formula & symmetry & system & theory & result \\
\hline
RbNbTe3 & Cmc21 & - & r2SCAN & energy of formation -0.76 eV/atom \\
Pd$_7$V & I4/mmm, tetragonal & under uniaxial strain of -1% in the [110] direction & HSE06 & lowest optical phonon at the zone centre (negative if imaginary) 80.20 cm⁻¹ \\
K$_3$Rb$_3$Te$_2$F$_2$ & Fmmm, orthorhombic & - & r2SCAN & mean distance from K to its 2 nearest neighbours 2.656 Å \\
Zn$_3$Cu$_2$Sc$_3$ & P$\bar{6}$2m, hexagonal & - & PBEsol & computed band gap 0.00 eV \\
InZnCsBr$_4$Cl$_2$ & C2, monoclinic & - & r2SCAN & highest zone-centre vibration of the computed cell 244.2 cm⁻¹; energy of mixing from CsZnInCl6 and CsZnInBr6 in the P312 structure -0.668 meV/atom \\
InGaAlVAs4 & Pm & +2.4% uniaxial strain along [100] & PBEsol & computed band gap 0.00 eV \\
TaRb$_3$SeTe$_3$ & R3m, rhombohedral & - & PET-OMat-S (machine-learned potential) & bulk modulus 11 GPa \\
Ga4AlP4As & Imm2 & +1.6% biaxial strain in the (010) plane & r2SCAN & lowest optical phonon at the zone centre (negative if imaginary) 72.43 cm⁻¹; mean electronic relative permittivity 9.424; long-wavelength refractive index (mean over directions) 3.070 \\